DFT results

Task: estimate the PBE result for MnZn2Te3 (space group Cm).
Answer: shortest distance from Te to its first shell of neighbours 2.676 Å and longest distance from Te to its first shell of neighbours 2.723 Å

Q: What does r²SCAN give for Ge6SSe3Te2 (space group C2/m)?
A: The shortest distance from Te to its first shell of neighbours is 2.841 Å and the longest distance from Te to its first shell of neighbours is 3.027 Å.

Q: What does LDA give for Pb2Ge2Se3Te3 (space group Cm)?
A: The shortest distance from Te to its first shell of neighbours is 2.749 Å and the longest distance from Te to its first shell of neighbours is 3.244 Å.

Task: estimate the PBE result for Ge2STe (space group Pm).
Answer: shortest distance from Te to its first shell of neighbours 2.840 Å and longest distance from Te to its first shell of neighbours 3.125 Å

Q: What does rVV10 give for SnHgSeTe (space group Pm)?
A: The shortest distance from Te to its first shell of neighbours is 3.028 Å and the longest distance from Te to its first shell of neighbours is 3.369 Å.

Q: What does PBE give for Au2PTe3I2 (space group Pm)?
A: The shortest distance from Te to its first shell of neighbours is 2.532 Å and the longest distance from Te to its first shell of neighbours is 2.836 Å.

Task: estimate the PBEsol result for MgCd2HgTe4 (space group Cm).
Answer: shortest distance from Te to its first shell of neighbours 2.783 Å and longest distance from Te to its first shell of neighbours 2.822 Å

Q: What does PBE give for MoRuSe2Te2 (space group P2/m)?
A: The shortest distance from Te to its first shell of neighbours is 2.617 Å and the longest distance from Te to its first shell of neighbours is 2.896 Å.

Q: What does PBE+D3(BJ) give for TiMoSe2Te2 (space group Pm)?
A: The shortest distance from Te to its first shell of neighbours is 2.731 Å and the longest distance from Te to its first shell of neighbours is 2.774 Å.

Q: What does PBE+D3(BJ) give for W3MoSe5Te3 (space group Pm)?
A: The shortest distance from Te to its first shell of neighbours is 2.700 Å and the longest distance from Te to its first shell of neighbours is 2.710 Å.